Calculated properties

Al$_{3}$Os$_{2}$ [I4/mmm, tetragonal], anti-site disordering, long-range order parameter 0.75, where 1 is ordered and 0 random, begun with parallel moments, atoms at rest, averaged over directions / r²SCAN + Kubo-Greenwood on PBEsol geometries (remark: not checked against measurements; the true value may be far higher, owing to localization; spin-orbit coupling, which is left out, would probably raise it; some moments ended antiparallel, which may not be the lowest order; this functional tends to overestimate metals' moments) / residual resistivity ρ_↑ of the spin channel parallel to the initial magnetic moments: 770 μΩ cm / spin-down residual resistivity (spin antiparallel to the initial moments): 800 μΩ cm
FeSi$_{2}$ [P4/mmm, tetragonal], randomly distributed substitutional Fe on Si sites, defect concentration 9% on the Si sublattice, 6.2 per 100 sites overall, FM starting configuration, frozen lattice, orientationally averaged / r²SCAN + Kubo-Greenwood on PBEsol geometries (remark: not checked against measurements; the true value may be far higher, owing to localization; the host has few or slow carriers, so it may be off severalfold; functionals differ widely on it; this functional tends to overestimate metals' moments) / residual resistivity ρ_↑ of the spin channel parallel to the initial magnetic moments: 320 μΩ cm / spin-down residual resistivity (spin antiparallel to the initial moments): 800 μΩ cm
Co [P6$_{3}$/mmc, hexagonal], randomly distributed H interstitials, c = 6.2/100 per lattice site, FM starting guess, static ions, averaged over current directions / LDA + Kubo-Greenwood on PBEsol geometries (remark: not checked against measurements; the extrapolation to zero broadening is over 20% unsure; may be somewhat high, as the method gives the perfect crystal a resistivity too; functionals differ widely on it) / residual resistivity ρ_↑ of the spin channel parallel to the initial magnetic moments: 9.7 μΩ cm / spin-down residual resistivity (spin antiparallel to the initial moments): 9.9 μΩ cm